1. GaN, platinum interstitial, charge +1, spin 1/2, about C1 symmetry, nucleus: Ga with 4 N at 1.90 to 1.95 Å, 3.6 Å from the atom with the most spin: r²SCAN on HSE06 geometries nuclear quadrupole coupling constant (NQCC) of gallium-69 -8.60 MHz, integrated spin magnetization in the atom's Voronoi volume 0.002 electrons
2. monoclinic Ga2O3, pair made of a titanium-for-gallium substitution and a hydrogen interstitial, charge +1, spin 1/2, on the Ga site with 6 O at a mean 2.00 Å, about C1 symmetry, nucleus: Ga with 4 O at 1.83 to 1.86 Å, 3.33 Å from the atom with the most spin: HSE06 (remark: the sign means little, as η is near 1) nuclear quadrupole coupling constant (NQCC) of gallium-69 -14.7 MHz, η_EFG 0.98